| Crystal | Symmetry | System | Method | Remark | Result |
|---|---|---|---|---|---|
| Mn2IrRu2PtAl2 | P-4m2 | on the lattice of Mn2IrCo2PtAl2 | r2SCAN | - | mean distance to the closest neighbouring atom 2.558 Å; average nearest-neighbor distance at the 8-coordinate Ru site 2.563 Å |
| Mo3Pt4Co | Cmm2 | lattice fixed to that of Mo3Ru4Co | r2SCAN | - | mean distance to the closest neighbouring atom 2.616 Å; average nearest-neighbor distance at the 12-coordinate Pt site 2.716 Å |
| Sr2HgAsSb | Cmc21 | +1% biaxial strain in the (001) plane, other dimensions held | HSE06 | - | mean distance to the closest neighbouring atom 2.953 Å; minimum first-shell coordination distance d_min of Hg 2.777 Å; maximum first-shell Hg–neighbour separation r_max 3.025 Å |
| Y2Pt3Pd3 | Pmmm | +3% biaxial strain parallel to (001), zero out-of-plane strain | r2SCAN | - | mean distance to the closest neighbouring atom 2.943 Å; minimum first-shell coordination distance d_min of Pd 2.941 Å; maximum first-shell Pd–neighbour separation r_max 2.970 Å |
| Zn5HgSe3Te3 | P3m1 | +2.25% shear strain between [11-20] and [1-100] | HSE06 | - | mean distance to the closest neighbouring atom 2.541 Å; minimum first-shell coordination distance d_min of Se 2.467 Å; maximum first-shell Se–neighbour separation r_max 2.655 Å |
| Hf6VSb2 | P-62m | +1.8% [1-100]/[0001] shear strain | r2SCAN | - | mean distance to the closest neighbouring atom 2.816 Å; minimum first-shell coordination distance d_min of V 2.612 Å; maximum first-shell V–neighbour separation r_max 2.640 Å |
| RbAuF6 | R-3 | -0.5% equibiaxial strain in (0001) | HSE06 | doubtful: two programs disagree under PBEsol | mean distance to the closest neighbouring atom 2.043 Å |
| TiWAl6 | C2/m | uniaxially strained by +1% along [100], zero transverse strain | r2SCAN | - | mean distance to the closest neighbouring atom 2.682 Å; minimum first-shell coordination distance d_min of Ti 2.685 Å; maximum first-shell Ti–neighbour separation r_max 2.873 Å |
| Ca8Ni3Pb | Pm | lattice fixed to that of Ca8CuNi3 | r2SCAN | - | mean distance to the closest neighbouring atom 2.798 Å; average nearest-neighbor distance at the 2-coordinate Pb site 2.656 Å |